* a-InGaZnO (In:Ga:Zn = 3:2:1), In atom (bonded to 5 O at 2.04 to 2.21 Å), quenched structure 7, no defects: r2SCAN with semicore states (remark: such values missed their lab check, which had only other elements; a learned potential made the glass) ¹¹⁵In quadrupolar coupling constant C_Q 138 MHz
* amorphous In-Ga oxide (In:Ga = 1:2), In atom (bonded to 6 O; to 5 O without the defect; 2.96 Å from the defect) at interstitial H (charge -1; as a hydroxyl; nearest metals In at 2.5 Å, In at 2.5 Å, Ga at 2.5 Å, Ga at 2.6 Å and In at 2.6 Å): r²SCAN (remark: such values missed their lab check, which had only other elements; a learned potential made the glass; metals trap two of the electrons, and in HSE06 such forms are almost never as stable as charge +1) ¹¹⁵In quadrupolar coupling constant C_Q -227 MHz, quadrupole asymmetry parameter η 0.83
* a-InGaZnO (In:Ga:Zn = 5:1:6), In atom (bonded to 5 O; 3.05 Å from the defect) at interstitial H (charge -1; as a hydroxyl; nearest metals Zn at 2.4 Å, In at 2.4 Å, Zn at 2.4 Å, In at 2.5 Å and Zn at 2.9 Å): HSE06 on r2SCAN geometries (remark: such values missed their lab check, which had only other elements; a learned potential made the glass; the structure isn't a minimum in HSE06; it may ionize in a larger cell; metals trap two of the electrons, and in HSE06 such forms are almost never as stable as charge +1) ¹¹⁵In quadrupolar coupling constant C_Q 217 MHz
* a-In-Ga-O (cation ratio In:Ga = 2:1), In atom (bonded to 6 O; 2.85 Å from the defect) at interstitial H (charge +1; as a hydroxyl; nearest metals In at 2.5 Å, Ga at 2.6 Å, In at 2.6 Å, Ga at 2.8 Å and In at 2.8 Å): HSE06 on r2SCAN geometries (remark: such values missed their lab check, which had only other elements; a learned potential made the glass; the sign means little, as η is near 1) ¹¹⁵In quadrupolar coupling constant C_Q -241 MHz
* a-In-Zn-O (cation ratio In:Zn = 2:1), In atom (bonded to 6 O at 2.12 to 2.23 Å), quenched structure 6, no defects: LAK on r2SCAN geometries (remark: such values missed their lab check, which had only other elements; a learned potential made the glass) ¹¹⁵In quadrupolar coupling constant C_Q -109 MHz
* a-InGaZnO (In:Ga:Zn = 10:1:1), In atom (bonded to 5 O at 2.11 to 2.17 Å), quenched structure 6, no defects: r2SCAN with semicore states (remark: such values missed their lab check, which had only other elements; a learned potential made the glass) ¹¹⁵In quadrupolar coupling constant C_Q 284 MHz
* a-In-Ga-O (cation ratio In:Ga = 3:1), In atom (bonded to 5 O; 2.55 Å from the defect) at interstitial H (charge -1; as a hydroxyl; nearest metals Ga at 2.4 Å, In at 2.4 Å, In at 2.5 Å, In at 2.7 Å and In at 3.5 Å): LAK on r2SCAN geometries (remark: such values missed their lab check, which had only other elements; a learned potential made the glass; metals trap two of the electrons, and in HSE06 such forms are almost never as stable as charge +1; includes a lasting rearrangement of the glass) ¹¹⁵In quadrupolar coupling constant C_Q -131 MHz
* a-InGaZnO (In:Ga:Zn = 2:1:3), In atom (bonded to 5 O and 1 H; to 5 O without the defect; 1.85 Å from the defect) at interstitial H (charge -1; as H on metal; nearest metals Zn at 1.6 Å, In at 1.9 Å, In at 3.1 Å, In at 3.3 Å and Zn at 3.5 Å): HSE06 on r2SCAN geometries (remark: such values missed their lab check, which had only other elements; a learned potential made the glass; usually not the lowest form at this charge) ¹¹⁵In quadrupolar coupling constant C_Q -200 MHz
* amorphous In-Ga-Zn oxide (In:Ga:Zn = 2:3:1), In atom (bonded to 5 O at 2.02 to 2.51 Å), defect-free, quenched sample 4: r2SCAN with semicore states (remark: such values missed their lab check, which had only other elements; a learned potential made the glass) ¹¹⁵In quadrupolar coupling constant C_Q 141 MHz
* a-InGaZnO (In:Ga:Zn = 2:1:1), In atom (bonded to 6 O; 2.63 Å from the defect) at interstitial H (charge +1; as a hydroxyl; nearest metals Ga at 2.3 Å, In at 2.6 Å, In at 2.8 Å, Ga at 3.1 Å and In at 3.2 Å): LAK on r2SCAN geometries (remark: such values missed their lab check, which had only other elements; a learned potential made the glass; includes a lasting rearrangement of the glass) ¹¹⁵In quadrupolar coupling constant C_Q 119 MHz
* a-In-Zn-O (cation ratio In:Zn = 5:1), In atom (bonded to 5 O; 3.79 Å from the defect) at an O vacancy (charge 0; the missing O was bonded to 3 In; nearest metals In at 1.7 Å, In at 1.8 Å, In at 2.1 Å, In at 3.5 Å and In at 3.8 Å): r²SCAN (remark: such values missed their lab check, which had only other elements; a learned potential made the glass; it may ionize in a larger cell) ¹¹⁵In quadrupolar coupling constant C_Q 238 MHz, quadrupole asymmetry parameter η 0.25
* amorphous In-Ga-Zn oxide (In:Ga:Zn = 3:1:2), In atom (bonded to 6 O; 2.61 Å from the defect) at interstitial H (charge -1; as a hydroxyl; nearest metals Ga at 2.3 Å, In at 2.6 Å, In at 2.8 Å, In at 2.8 Å and Ga at 3.0 Å): LAK on r2SCAN geometries (remark: such values missed their lab check, which had only other elements; a learned potential made the glass; it may ionize in a larger cell; metals trap two of the electrons, and in HSE06 such forms are almost never as stable as charge +1) ¹¹⁵In quadrupolar coupling constant C_Q 153 MHz